PbCdSeTe in R3m, rhombohedral; PBEsol; atomic volume: 27.4 Å³/atom
ordered Hf0.5Zr0.5S1.5Te0.5, 2D sheet; HSE06; calculated widest band gap in the vicinity of the Fermi level: 0.527 eV; calculated HOMO-LUMO energy gap ΔE_HL: 0.527 eV
GaAl2AsSb2 in Cm, monoclinic, neutral missing antimony atom, 30-atom supercell, elemental reference states; PET-OMat-S+D3(BJ) (machine-learned potential); E_form: 2.96 eV
Si5CGe4 in I-4m2, tetragonal, gallium at the silicon position (site 3 of 3), 20% Ga-doped; PBE; lattice constant a: 3.733 Å; c-axis length: 27.95 Å; average distance from the dopant site to its 4 nearest neighbors: 2.492 Å; relative change in mean atomic volume: 1.574 %
WMoCuAl5 in P4/mmm, tetragonal, hafnium at the tungsten position, site fraction 1/4; PBE; density of states N(E) averaged over approximately E_F ± 0.4 eV: 0.270 states/eV per atom
Sb2S3 in Pnma, sheet, 1 layer; PBE (remark: doubtful: it includes the strain energy of another functional's geometry); E_form: -0.19 eV/atom
CdO in Fm-3m, cubic, chromium at the cadmium position, 25% Cr-doped; PBEsol+U (remark: doubtful: the moment doesn't fit the electron count, so bands are partly filled on this k-mesh); cell spin magnetic moment: 3.888 μB; maximum spin magnetic moment on a single atom: 3.453 μB
rhombohedral Bi2Se3 in R-3m, sheet, 2 layers; HSE06@PBE; valence band maximum below the vacuum level: 5.92 eV
(311) PdAl2 surface in Fm-3m, cubic, d_slab = 7.1 Å; PBEsol; specific surface energy: 1.71 J m⁻²
(100) TaNbO5 surface in Pmn21, orthorhombic, d_slab = 7.7 Å; PET-OMAD-S (machine-learned potential); specific surface energy: 0.69 J m⁻²
(11-20) AuCuSn2 surface in P-3m1, trigonal, d_slab = 8.6 Å; PBE; vacuum work function: 4.42 eV
NbMoN2 in P-6m2, hexagonal; PBEsol; atomic volume: 10.3 Å³/atom
SrZn2Ag in P4/mmm, (110) surface, 7.3 Å film; PBEsol; specific surface energy: 0.48 J m⁻²
ordered NiPtGe0.5Si1.5 in Pm, monoclinic; SevenNet-0 (machine-learned potential); G_VRH: 32.48 GPa; Young's modulus E in the Hill approximation: 90.69 GPa; highest Gamma-point phonon wavenumber of the calculated cell: 352.3 cm^-1; formation energy referenced to the Pm phases of Pt4GeSi3 and Ni4GeSi3: -0.961 meV per atom
ordered Mg0.5Zn0.5O in Pmm2, orthorhombic, bismuth at the zinc position (site 1 of 3), 16.7% Bi-doped; PBEsol; calculated widest band gap in the vicinity of the Fermi level: 2.248 eV; calculated HOMO-LUMO energy gap ΔE_HL: 0.000 eV [measured: Mg0.5Zn0.5O (alloy): band gap 4.5 eV (film)]
CdSnPbCl6 in P312, trigonal; LDA; polycrystalline transverse sound velocity: 1.480 km/s; elastic Debye temperature θ_D: 168.0 K
chalcopyrite Ga2PAs in I-42d, (110) surface, 13.7 Å film; PET-OMat-S (machine-learned potential); specific surface energy: 0.63 J m⁻²
(11-20) LiBiO3 surface in R-3c, rhombohedral, d_slab = 5.5 Å; r²SCAN; calculated energy gap: 0.71 eV [measured: bulk LiBiO3 (Pccn): optical gap 1.8 eV (diffuse reflectance)]
(0001) corundum-type Rh2O3 surface, d_slab = 14.0 Å; r2SCAN+D3(BJ); valence band maximum below the vacuum level: 5.09 eV
Li2GaPTe, (110) film, about 10 Å thick (on the ordered crystal's own axes), with Cu for the outermost Li; PBE; density of states N(E) averaged over approximately E_F ± 0.2 eV: 0.289 states/eV per atom
(11-20) Mg2ZnO3 surface in P-3m1, trigonal, d_slab = 9.0 Å; HSE06; valence band maximum below the vacuum level: 5.61 eV
(010) MoW5 surface in Cmmm, orthorhombic, d_slab = 13.5 Å; LDA; vacuum work function: 4.70 eV
Cu2MnGeS4 in Pmn21; LDA (remark: doubtful: the gap is so narrow that the bands may be inverted); hole effective mass (harmonic mean over directions): 0.385 m0
TaMoS2Se2 in P3m1, trigonal; LDA; density of states N(E) averaged over approximately E_F ± 0.4 eV: 0.362 states/eV per atom
(110) LaSb2 surface in Cmce, orthorhombic, d_slab = 6.6 Å; PBEsol; specific surface energy: 0.78 J m⁻²
Al4BiAs2Sb in R3m, (11-20) surface, 8.5 Å film; PBE+D3; calculated smallest valence-to-conduction band gap at the same k-point: 1.111 eV
ZrTiCoSi2 in I-4m2, (100) surface, 3.8 Å film; PBEsol; vacuum work function: 3.76 eV
TaNbN2 in C2; PBEsol; average bond length from N to its 6 closest atoms: 2.219 Å
(110) B2 CoFe surface in Pm-3m, cubic, d_slab = 11.9 Å; SevenNet-0 (machine-learned potential); specific surface energy: 1.99 J m⁻²
MnP-type PdSi in Pnma; PBEsol; DOS(E_F): 0.229 states/eV per atom
(110) TiTaRu2 surface in P4/mmm, tetragonal, d_slab = 6.5 Å; r²SCAN (remark: doubtful); density of states N(E) averaged over approximately E_F ± 0.2 eV: 0.707 states/eV per atom
C, P substituting for C in a sheet, 3.12% P; PW91; cell spin magnetic moment: 0.999 μB; maximum spin magnetic moment on a single atom: 0.138 μB